Relaxed structures from a DFT study of N on Ge's site at the perfect screw dislocation in Ge (Fd-3m)

They can include metastable forms and reference structures, such as a clean host or a free molecule. Learned potentials proposed many of the starting structures, and made any amorphous part.

The defect in the dipole's cell (Ge575N, charge -1), relaxed in r2SCAN:
576
Lattice="21.2816 -19.7002 2.0054 20.7081 19.7002 -2.014 0 0 16.0607" pbc="T T T"
Ge 30.175 10.236 -1.01
Ge 27.847 9.449 -0.778
Ge 13.865 6.915 -0.657
Ge 13.867 9.377 -0.72
Ge 25.524 6.185 -0.572
Ge 16.186 10.215 -0.579
Ge 23.177 10.283 -0.57
Ge 25.491 13.58 -0.609
Ge 18.555 6.141 -0.488
Ge 20.87 6.984 -0.482
Ge 20.857 9.443 -0.523
Ge 16.18 12.677 -0.539
Ge 23.167 12.745 -0.514
Ge 18.497 13.513 -0.466
Ge 18.59 3.683 -0.344
Ge 18.468 15.972 -0.325
Ge 20.776 16.824 -0.307
Ge 16.455 0.381 -0.031
Ge 40.789 0.406 0.013
Ge 20.705 19.28 -0.049
Ge 14.196 -0.475 0.051
Ge 5.837 0.471 0.089
Ge 25.84 -3.555 0.412
Ge 14.118 -2.94 0.375
Ge 5.714 2.921 0.377
Ge 36.055 3.629 0.405
Ge 33.732 2.781 0.549
Ge 28.205 -2.671 0.561
Ge 8.047 3.674 0.631
Ge 11.828 -6.303 0.746
Ge 11.839 -3.881 0.668
Ge 8.046 6.155 0.734
Ge 30.458 -6.948 0.882
Ge 31.351 6.919 0.858
Ge 31.357 9.391 0.938
Ge 30.462 -9.419 0.957
Ge 10.358 9.431 1.013
Ge 9.475 -7 1.081
Ge 29.033 6.123 1.148
Ge 10.36 6.962 1.092
Ge 32.758 -6.102 1.228
Ge 29.029 3.658 1.245
Ge 12.69 10.22 1.235
Ge 32.719 -3.6 1.347
Ge 26.683 10.272 1.275
Ge 26.678 12.744 1.344
Ge 7.065 -2.78 1.44
Ge 12.754 2.801 1.406
Ge 15.049 6.113 1.399
Ge 24.361 7.005 1.448
Ge 17.36 9.407 1.444
Ge 24.352 9.465 1.417
Ge 22.043 6.168 1.532
Ge 17.371 6.947 1.492
Ge 19.678 10.247 1.484
Ge 19.665 12.706 1.534
Ge 15.004 13.5 1.454
Ge 21.981 13.547 1.519
Ge 4.75 -3.649 1.564
Ge 35.076 -2.917 1.6
Ge 26.707 2.906 1.579
Ge 15.072 3.65 1.55
Ge 10.757 -0.57 1.677
Ge 19.767 2.859 1.698
Ge 22.075 3.708 1.667
Ge 21.946 16.004 1.667
Ge 34.896 -0.474 1.906
Ge 24.534 -0.377 1.946
Ge 26.859 0.464 1.9
Ge 17.551 -0.452 2.037
Ge 2.283 0.438 1.992
Ge 12.975 0.371 1.965
Ge 19.856 0.405 1.98
Ge 37.243 0.376 1.997
Ge 6.974 -0.343 2.118
Ge 20.032 -16.838 2.28
Ge 22.34 -15.983 2.3
Ge 22.267 -3.682 2.299
Ge 17.6 -2.911 2.279
Ge 24.578 -2.821 2.347
Ge 22.32 -13.522 2.435
Ge 19.967 -6.993 2.437
Ge 22.284 -6.142 2.449
Ge 15.291 -3.761 2.383
Ge 37.238 2.824 2.36
Ge 4.541 3.743 2.389
Ge 17.649 -12.764 2.475
Ge 24.636 -12.677 2.511
Ge 17.649 -10.303 2.527
Ge 24.64 -10.213 2.546
Ge 19.968 -9.454 2.484
Ge 15.3 -6.221 2.522
Ge 15.326 -13.608 2.569
Ge 26.97 -6.896 2.624
Ge 10.627 -2.898 2.615
Ge 12.979 -9.52 2.73
Ge 26.956 -9.36 2.687
Ge 12.988 -7.064 2.737
Ge 29.353 -3.603 2.722
Ge 32.497 3.599 2.673
Ge 29.303 -6.085 2.827
Ge 9.2 3.008 2.765
Ge 32.53 6.072 2.801
Ge 30.141 0.335 2.863
Ge 9.104 0.596 3.05
Ge 30.179 10.238 3.003
Ge 33.966 -7.02 3.235
Ge 8.301 -6.14 3.16
Ge 30.186 2.776 3.188
Ge 11.548 6.12 3.172
Ge 27.873 6.938 3.228
Ge 27.86 9.417 3.237
Ge 8.316 -3.663 3.283
Ge 11.552 3.647 3.315
Ge 13.859 9.412 3.298
Ge 31.644 -2.83 3.44
Ge 25.531 6.186 3.447
Ge 13.87 6.944 3.362
Ge 16.186 10.223 3.435
Ge 23.173 10.276 3.441
Ge 25.485 13.57 3.391
Ge 18.545 6.134 3.524
Ge 20.863 6.978 3.528
Ge 20.852 9.438 3.489
Ge 16.174 12.682 3.472
Ge 23.163 12.736 3.497
Ge 18.491 13.522 3.549
Ge 36.262 -3.741 3.602
Ge 3.543 -2.841 3.633
Ge 16.264 2.823 3.618
Ge 25.545 3.734 3.582
Ge 38.574 -2.905 3.703
Ge 23.243 2.891 3.697
Ge 18.578 3.673 3.664
Ge 18.462 15.982 3.691
Ge 20.77 16.828 3.711
Ge 38.506 -0.448 3.942
Ge 23.362 0.436 3.943
Ge 3.376 -0.395 3.987
Ge 21.058 -0.416 3.997
Ge 28.046 -0.319 3.984
Ge 16.315 0.374 3.988
Ge 40.816 0.403 3.993
Ge 20.685 19.282 3.991
Ge 13.996 -0.491 4.099
Ge 33.919 0.35 4.076
Ge 5.635 0.458 4.068
Ge 23.518 -16.807 4.279
Ge 18.848 -16.03 4.321
Ge 18.777 -3.728 4.3
Ge 21.087 -2.871 4.273
Ge 18.796 -6.188 4.438
Ge 25.757 -3.641 4.427
Ge 14.115 -2.942 4.387
Ge 5.711 2.923 4.393
Ge 36.054 3.641 4.434
Ge 18.826 -13.569 4.461
Ge 25.807 -13.498 4.522
Ge 21.144 -12.721 4.452
Ge 21.14 -10.26 4.494
Ge 23.459 -9.415 4.537
Ge 16.479 -7.033 4.516
Ge 23.456 -6.953 4.485
Ge 31.699 -0.528 4.493
Ge 14.15 -12.806 4.627
Ge 16.476 -9.495 4.551
Ge 25.773 -6.105 4.585
Ge 11.782 -3.698 4.643
Ge 28.06 -2.765 4.564
Ge 33.74 2.788 4.574
Ge 28.128 -12.68 4.696
Ge 14.16 -10.347 4.69
Ge 28.13 -10.22 4.711
Ge 11.782 -6.181 4.745
Ge 7.99 3.861 4.686
Ge 8 6.283 4.765
Ge 30.471 -6.974 4.9
Ge 31.35 6.931 4.872
Ge 30.458 -9.436 4.97
Ge 10.364 9.435 5.032
Ge 31.357 9.399 4.954
Ge 9.469 -6.99 5.102
Ge 10.355 6.973 5.103
Ge 29.041 6.104 5.216
Ge 32.826 -6.295 5.252
Ge 32.841 -3.881 5.342
Ge 29.055 3.621 5.279
Ge 12.695 10.211 5.293
Ge 26.672 10.281 5.27
Ge 7.074 -2.821 5.421
Ge 15.045 6.103 5.414
Ge 24.347 9.466 5.43
Ge 26.665 12.745 5.351
Ge 12.764 2.762 5.452
Ge 22.038 6.17 5.542
Ge 17.368 6.942 5.508
Ge 24.354 7.008 5.458
Ge 17.358 9.406 5.459
Ge 19.679 10.247 5.498
Ge 19.667 12.709 5.546
Ge 15.015 13.486 5.484
Ge 21.986 13.552 5.531
Ge 4.754 -3.667 5.565
Ge 35.111 -2.935 5.632
Ge 26.714 2.905 5.595
Ge 15.079 3.632 5.569
Ge 9.071 0.55 5.693
Ge 19.756 2.86 5.707
Ge 22.061 3.71 5.677
Ge 21.954 16.013 5.68
Ge 26.79 0.456 5.921
Ge 17.557 -0.454 5.992
Ge 35.185 -0.472 5.963
Ge 6.854 -0.391 5.983
Ge 24.49 -0.39 6.013
Ge 19.849 0.404 5.951
Ge 37.44 0.376 6.029
Ge 12.859 0.325 6.128
Ge 2.281 0.435 6.057
Ge 20.038 -16.843 6.287
Ge 22.346 -15.995 6.31
Ge 22.251 -3.689 6.323
Ge 17.595 -2.909 6.28
Ge 22.323 -13.534 6.447
Ge 15.289 -3.762 6.4
Ge 24.559 -2.837 6.372
Ge 37.271 2.821 6.365
Ge 4.538 3.74 6.403
Ge 17.653 -12.757 6.495
Ge 24.639 -12.69 6.527
Ge 17.65 -10.298 6.545
Ge 19.967 -9.454 6.502
Ge 19.961 -6.995 6.459
Ge 15.303 -6.221 6.528
Ge 22.276 -6.148 6.468
Ge 15.336 -13.6 6.597
Ge 24.632 -10.231 6.56
Ge 26.952 -6.949 6.631
Ge 9.201 2.876 6.633
Ge 12.977 -9.506 6.716
Ge 26.957 -9.414 6.696
Ge 12.982 -7.044 6.702
Ge 29.272 -3.667 6.686
Ge 32.503 3.619 6.702
Ge 29.277 -6.133 6.834
Ge 10.63 -3.026 6.776
Ge 32.522 6.095 6.82
Ge 31.767 -0.644 7.049
Ge 30.175 10.242 7.017
Ge 10.729 -0.615 7.062
Ge 8.282 -6.14 7.18
Ge 11.528 6.113 7.181
Ge 27.836 7.016 7.218
Ge 27.841 9.466 7.24
Ge 33.978 -7.037 7.32
Ge 8.278 -3.668 7.328
Ge 31.626 -3.051 7.273
Ge 30.184 2.85 7.331
Ge 11.512 3.637 7.3
Ge 13.867 9.375 7.325
Ge 13.865 6.914 7.381
Ge 25.492 13.576 7.412
Ge 18.554 6.141 7.539
Ge 25.52 6.194 7.458
Ge 20.87 6.984 7.544
Ge 20.857 9.444 7.505
Ge 16.188 10.211 7.456
Ge 23.177 10.286 7.455
Ge 16.182 12.672 7.497
Ge 23.166 12.747 7.514
Ge 36.283 -3.759 7.625
Ge 3.562 -2.844 7.639
Ge 16.281 2.83 7.643
Ge 25.535 3.738 7.587
Ge 18.498 13.513 7.569
Ge 38.584 -2.909 7.735
Ge 23.227 2.894 7.704
Ge 18.587 3.682 7.683
Ge 18.471 15.972 7.713
Ge 20.777 16.824 7.729
Ge 33.875 0.314 7.941
Ge 38.538 -0.456 8.02
Ge 3.51 -0.394 8.013
Ge 20.972 -0.419 8.013
Ge 27.844 -0.393 8.028
Ge 16.464 0.382 7.992
Ge 23.263 0.438 7.957
Ge 40.815 0.405 8.043
Ge 20.704 19.279 7.995
Ge 14.202 -0.473 8.077
Ge 5.831 0.47 8.119
Ge 23.512 -16.806 8.304
Ge 18.867 -16.021 8.333
Ge 18.758 -3.726 8.315
Ge 21.063 -2.874 8.289
Ge 30.062 0.54 8.309
Ge 25.748 -3.662 8.441
Ge 14.122 -2.939 8.403
Ge 5.712 2.921 8.408
Ge 36.068 3.622 8.434
Ge 18.838 -13.564 8.474
Ge 25.808 -13.5 8.547
Ge 21.152 -12.72 8.464
Ge 21.143 -10.261 8.508
Ge 16.467 -7.032 8.535
Ge 23.452 -6.959 8.5
Ge 18.781 -6.186 8.455
Ge 14.144 -12.782 8.643
Ge 16.472 -9.492 8.568
Ge 23.459 -9.418 8.551
Ge 25.771 -6.123 8.594
Ge 28.065 -2.817 8.589
Ge 33.753 2.756 8.557
Ge 14.145 -10.314 8.704
Ge 11.841 -3.879 8.697
Ge 8.046 3.673 8.663
Ge 28.121 -12.663 8.765
Ge 28.125 -10.209 8.759
Ge 11.83 -6.3 8.775
Ge 8.045 6.154 8.767
Ge 30.464 -6.969 8.913
Ge 31.351 6.96 8.895
Ge 30.462 -9.435 8.99
Ge 10.36 9.424 9.049
Ge 31.36 9.422 8.974
Ge 9.476 -6.996 9.109
Ge 10.36 6.956 9.126
Ge 28.994 6.27 9.213
Ge 32.782 -6.179 9.282
Ge 28.982 3.852 9.27
Ge 12.691 10.214 9.291
Ge 26.679 10.282 9.302
Ge 32.775 -3.71 9.39
Ge 12.755 2.8 9.438
Ge 15.051 6.111 9.434
Ge 24.348 9.474 9.446
Ge 26.677 12.75 9.372
Ge 7.065 -2.782 9.468
Ge 17.373 6.945 9.524
Ge 24.353 7.017 9.473
Ge 17.362 9.405 9.478
Ge 19.68 10.245 9.516
Ge 15.008 13.491 9.496
Ge 4.751 -3.652 9.59
Ge 35.106 -2.944 9.637
Ge 26.702 2.922 9.596
Ge 15.073 3.648 9.583
Ge 22.039 6.171 9.562
Ge 19.668 12.704 9.567
Ge 21.983 13.546 9.551
Ge 10.761 -0.57 9.705
Ge 19.759 2.861 9.728
Ge 22.063 3.711 9.696
Ge 21.948 16.004 9.702
Ge 35.018 -0.497 9.942
Ge 26.632 0.459 9.935
Ge 24.376 -0.393 10.017
Ge 2.282 0.437 10.031
Ge 12.979 0.37 9.994
Ge 19.845 0.407 10.019
Ge 37.321 0.37 10.037
Ge 17.545 -0.45 10.072
Ge 6.973 -0.345 10.147
Ge 20.039 -16.839 10.308
Ge 22.344 -15.984 10.331
Ge 22.236 -3.695 10.333
Ge 17.601 -2.909 10.311
Ge 15.292 -3.755 10.415
Ge 24.539 -2.839 10.376
Ge 37.258 2.82 10.386
Ge 4.542 3.743 10.422
Ge 22.32 -13.525 10.466
Ge 17.655 -12.766 10.507
Ge 24.635 -12.682 10.543
Ge 19.966 -9.459 10.515
Ge 19.957 -6.999 10.47
Ge 22.27 -6.153 10.481
Ge 15.335 -13.61 10.598
Ge 17.648 -10.304 10.559
Ge 24.634 -10.22 10.577
Ge 15.304 -6.213 10.554
Ge 10.629 -2.896 10.644
Ge 26.951 -9.374 10.719
Ge 26.956 -6.915 10.653
Ge 29.304 -3.642 10.725
Ge 32.542 3.636 10.684
Ge 12.986 -9.502 10.763
Ge 12.991 -7.05 10.77
Ge 9.2 3.007 10.796
Ge 32.543 6.103 10.824
Ge 29.292 -6.116 10.851
Ge 30.082 0.613 10.9
Ge 30.176 10.253 11.04
Ge 9.105 0.595 11.078
Ge 8.302 -6.137 11.189
Ge 30.181 3.015 11.193
Ge 11.549 6.118 11.205
Ge 33.969 -7.026 11.307
Ge 8.318 -3.661 11.313
Ge 11.553 3.645 11.348
Ge 27.844 7.008 11.289
Ge 13.861 9.407 11.342
Ge 27.845 9.467 11.288
Ge 31.609 -2.87 11.387
Ge 13.872 6.939 11.4
Ge 25.488 13.568 11.425
Ge 25.518 6.205 11.474
Ge 20.855 9.437 11.521
Ge 16.189 10.22 11.471
Ge 23.174 10.277 11.474
Ge 16.178 12.679 11.512
Ge 23.165 12.737 11.529
Ge 36.267 -3.751 11.649
Ge 25.529 3.752 11.592
Ge 18.546 6.133 11.556
Ge 20.863 6.977 11.561
Ge 18.494 13.519 11.585
Ge 38.576 -2.908 11.745
Ge 3.547 -2.845 11.665
Ge 16.265 2.82 11.651
Ge 23.232 2.897 11.725
Ge 18.578 3.673 11.699
Ge 18.462 15.98 11.73
Ge 20.77 16.827 11.747
Ge 27.971 -0.312 11.884
Ge 38.508 -0.452 12.01
Ge 3.378 -0.398 12.022
Ge 16.314 0.373 12.025
Ge 23.315 0.446 12.025
Ge 33.957 0.352 12.042
Ge 40.816 0.401 12.047
Ge 20.687 19.281 12.035
Ge 13.995 -0.49 12.133
Ge 21.027 -0.414 12.057
Ge 5.637 0.457 12.101
Ge 23.518 -16.808 12.313
Ge 18.774 -3.727 12.337
Ge 21.082 -2.87 12.314
Ge 31.718 -0.532 12.273
Ge 18.861 -16.028 12.352
Ge 14.116 -2.94 12.42
Ge 5.712 2.922 12.425
Ge 18.832 -13.567 12.493
Ge 21.149 -12.718 12.485
Ge 21.142 -10.257 12.526
Ge 16.481 -7.029 12.55
Ge 23.457 -6.947 12.516
Ge 18.796 -6.186 12.473
Ge 25.742 -3.628 12.45
Ge 36.066 3.637 12.455
Ge 25.807 -13.498 12.555
Ge 16.481 -9.489 12.583
Ge 23.461 -9.41 12.569
Ge 25.775 -6.096 12.612
Ge 28.051 -2.754 12.562
Ge 33.754 2.774 12.583
Ge 14.163 -12.791 12.652
Ge 28.128 -12.679 12.73
Ge 14.166 -10.335 12.72
Ge 28.13 -10.219 12.745
Ge 11.783 -3.693 12.675
Ge 7.991 3.862 12.718
Ge 11.783 -6.174 12.778
Ge 8.002 6.284 12.797
Ge 30.465 -6.972 12.929
Ge 31.354 6.937 12.901
Ge 30.46 -9.434 13.001
Ge 31.358 9.404 12.985
Ge 9.469 -6.979 13.136
Ge 10.356 6.977 13.133
Ge 10.362 9.441 13.064
Ge 29.04 6.139 13.247
Ge 32.797 -6.226 13.294
Ge 29.047 3.664 13.322
Ge 12.687 10.236 13.32
Ge 26.667 10.293 13.325
Ge 32.78 -3.783 13.391
Ge 15.049 6.096 13.446
Ge 26.663 12.753 13.396
Ge 7.076 -2.821 13.452
Ge 12.765 2.761 13.485
Ge 17.37 6.94 13.541
Ge 24.351 7.008 13.495
Ge 17.362 9.403 13.492
Ge 24.345 9.467 13.465
Ge 19.682 10.244 13.53
Ge 15.007 13.497 13.513
Ge 4.758 -3.67 13.598
Ge 26.711 2.937 13.59
Ge 15.081 3.627 13.602
Ge 22.035 6.171 13.577
Ge 19.672 12.705 13.578
Ge 21.99 13.55 13.563
Ge 35.087 -2.926 13.659
Ge 9.073 0.55 13.722
Ge 19.758 2.86 13.742
Ge 22.063 3.713 13.713
Ge 21.957 16.01 13.711
Ge 26.898 0.507 13.936
Ge 17.55 -0.454 14.036
Ge 35.088 -0.471 14.019
Ge 6.857 -0.391 14.014
Ge 24.566 -0.364 14.043
Ge 19.837 0.405 14.006
Ge 2.283 0.434 14.095
Ge 37.371 0.372 14.077
Ge 12.856 0.325 14.161
Ge 20.039 -16.843 14.323
Ge 22.347 -15.994 14.344
Ge 17.593 -2.91 14.317
Ge 15.288 -3.762 14.434
Ge 22.269 -3.673 14.358
Ge 24.585 -2.807 14.411
Ge 37.26 2.822 14.402
Ge 4.539 3.742 14.434
Ge 22.326 -13.532 14.48
Ge 17.654 -12.757 14.526
Ge 19.972 -9.448 14.535
Ge 19.97 -6.987 14.492
Ge 22.289 -6.133 14.502
Ge 15.335 -13.604 14.623
Ge 24.641 -12.686 14.559
Ge 17.652 -10.297 14.577
Ge 24.635 -10.225 14.592
Ge 15.303 -6.221 14.561
Ge 12.978 -9.504 14.746
Ge 26.958 -9.405 14.728
Ge 12.981 -7.043 14.735
Ge 26.952 -6.937 14.66
Ge 29.246 -3.658 14.693
Ge 9.202 2.875 14.663
Ge 32.466 3.512 14.706
Ge 10.629 -3.025 14.809
Ge 32.482 6.024 14.838
Ge 29.272 -6.125 14.858
Ge 31.45 -0.374 14.894
Ge 10.727 -0.614 15.095
Ge 8.281 -6.136 15.216
Ge 11.528 6.114 15.21
Ge 33.961 -7 15.347
Ge 31.521 -2.847 15.278
Ge 30.13 2.58 15.275
Ge 11.512 3.639 15.33
Ge 27.847 6.99 15.269
Ge 8.278 -3.665 15.362
N 29.967 0.667 15.458
Ge 25.551 3.73 15.619
Ge 36.261 -3.746 15.656
Ge 3.565 -2.845 15.671
Ge 16.284 2.828 15.676
Ge 23.241 2.893 15.735
Ge 38.568 -2.904 15.765
Ge 3.518 -0.395 16.044
Ge 21.011 -0.416 16.046
Ge 28.277 -0.163 15.963
Ge 23.322 0.439 15.993
Ge 33.688 0.364 15.952
Ge 38.498 -0.451 16.057
Ge 23.513 -16.806 16.337
Ge 18.765 -3.726 16.347
Ge 21.074 -2.871 16.323
Ge 18.862 -16.021 16.366
Ge 18.839 -13.56 16.506
Ge 21.156 -12.71 16.495
Ge 21.157 -10.245 16.539
Ge 23.49 -6.916 16.532
Ge 18.781 -6.189 16.486
Ge 25.81 -13.498 16.578
Ge 16.461 -9.507 16.599
Ge 23.478 -9.388 16.582
Ge 16.463 -7.042 16.565
Ge 25.821 -6.05 16.625
Ge 14.116 -12.824 16.668
Ge 14.13 -10.343 16.731
Ge 28.123 -12.657 16.795
Ge 28.127 -10.201 16.789
